Calculations on Mn_{i} migration in TaTiN2 [I4_1/amd] (an ordered alloy) with optB86b-vdW on r²SCAN geometries (remark: not checked against measurements) yield an E_m along [100] of 0.64 eV, an activation energy for migration in three dimensions of 0.69 eV and a solution energy at the highest saddle point, relative to bulk Mn of 6.29 eV.
Calculations on Sn_{i} migration in tungsten semicarbide [P-31m] with DFT-r2SCAN (remark: not checked against measurements; a lower, disordered structure isn't counted) yield a migration barrier within the (001) plane of 0.82 eV, an activation energy for migration in three dimensions of 2.29 eV and a solution energy at the highest saddle point, relative to bulk Sn of 9.07 eV.
Calculations on Ni_{i} migration in α-quartz germanium oxide [P3_121] (path: the lowest for long-range travel along one line, charge +2) with DFT-HSE06 (remark: not checked against measurements) yield an E_m of 0.07 eV.
Calculations on vanadium diffusion by exchange with a vacancy in rhodium silicide [Pnma] (on Rh's site, paired with a vacancy of Rh, axes b < a < c) with PBEsol on r²SCAN geometries (remark: not checked against measurements; an upper bound; activation energies built on it missed their lab check) yield an E_m along [010] of 2.96 eV, an upper estimate of the hopping barrier for two-dimensional migration within the (001) plane of 3.03 eV, an upper limit on the migration energy for diffusion in all three dimensions of 3.59 eV and a maximum saddle-point energy of the dopant-moving jumps, with the lowest dopant–vacancy pair as zero of 2.09 eV.
Calculations on Be migration by the vacancy mechanism in OsAl [Pm-3m] (on Os's site, paired with a vacancy of Os) with optB86b-vdW on r²SCAN geometries (remark: not checked against measurements; an upper bound; activation energies built on it missed their lab check) yield an activation energy for migration in three dimensions of 2.75 eV and a maximum saddle-point energy of the dopant-moving jumps, with the lowest dopant–vacancy pair as zero of 2.38 eV.
With DFT-r2SCAN, we obtain for Ge_{i} migration in tantalum mononitride [P-6m2] (remark: not checked against measurements) a migration barrier within the (001) plane of 3.83 eV, an upper limit on the migration energy for diffusion in all three dimensions of 5.54 eV, a solution energy at the highest saddle point, relative to bulk Ge of 14.02 eV, a true interstitial energy above the ground-state configuration on a host lattice site of 2.96 eV and a migration barrier for purely interstitial diffusion, without occupying a host lattice site of 1.62 eV.
Calculations on La diffusion by exchange with a vacancy in AlIr [Pm-3m] (on Al's site, paired with a vacancy of Al) with PBEsol on r²SCAN geometries (remark: not checked against measurements; an upper bound; activation energies built on it missed their lab check) yield an activation energy for migration in three dimensions of 2.16 eV and a maximum saddle-point energy of the dopant-moving jumps, with the lowest dopant–vacancy pair as zero of 0.42 eV.
Calculations on Cr_{i} migration in zirconium mononitride [Fm-3m] with PBEsol on r²SCAN geometries (remark: not checked against measurements) yield an activation energy for migration in three dimensions of 0.67 eV and a solution energy at the highest saddle point, relative to bulk Cr of 8.08 eV.
Calculations on Ta_{i} migration in palladium silicide [P-62m] with optB86b-vdW on r²SCAN geometries (remark: not checked against measurements) yield an E_m along [001] of 2.42 eV, an upper limit on the migration energy for diffusion in all three dimensions of 3.39 eV and a solution energy at the highest saddle point, relative to bulk Ta of 3.83 eV.
With RPBE, we obtain for diffusion of the pair of substitutional As and a vacancy on Si sites along the (101) twin boundary in MnP-type NiSi (remark: not checked against measurements) an E_m along [010] of 1.10 eV, an E_m along [-101] of 1.30 eV, a migration barrier along the easiest direction, referenced to bulk of -0.28 eV and a migration barrier in the easiest direction minus the bulk's, plus the segregation energy of -0.30 eV.
With RPBE on r²SCAN geometries, we obtain for Fe_{i} migration in hafnium monocarbide [Fm-3m] (remark: not checked against measurements) an activation energy for migration in three dimensions of 1.09 eV and a solution energy at the highest saddle point, relative to bulk Fe of 7.04 eV.
Calculations on diffusion of the pair of substitutional P and a vacancy on Al sites along the Σ5 (310)[001] symmetric tilt grain boundary in CsCl-type RhAl with RPBE (remark: not checked against measurements; a path might leave an antisite behind) yield an E_m along [1-30] of 3.28 eV, a migration barrier along the easiest direction, referenced to bulk of -0.70 eV and a migration barrier in the easiest direction minus the bulk's, plus the segregation energy of -2.05 eV.
With RPBE on r²SCAN geometries, we obtain for Sb diffusion by exchange with a vacancy in AlTi2N [P6_3/mmc] (on Al's site, paired with a vacancy of Al) (remark: not checked against measurements; activation energies built on it missed their lab check) a migration barrier within the (001) plane of 0.75 eV and a maximum saddle-point energy of the dopant-moving jumps, with the lowest dopant–vacancy pair as zero of 0.49 eV.